According to r2SCAN meta-GGA, monoclinic Mo2Ag2O7 (space group C2/m) has a mean atoms-in-molecules (AIM) basin volume for Ag of 19.5 Å³, a mean atoms-in-molecules (AIM) basin volume for Mo of 11.0 Å³ and a mean atoms-in-molecules (AIM) basin volume for O of 16.0 Å³.